Crystal, Case, Theory, Remark, CTL (+2/+1) relative to the m-ZrO₂ VBM [eV]
V_O near the interface of m-ZrO₂ (001) over amorphous SiO₂, "1.5 Å into the monoclinic ZrO₂ layer from interface 1, 3-fold coordinated by Zr", r²SCAN, one site in one model; includes a wider rearrangement of the stack; the same calculation in HSE06 missed its lab check, 2.66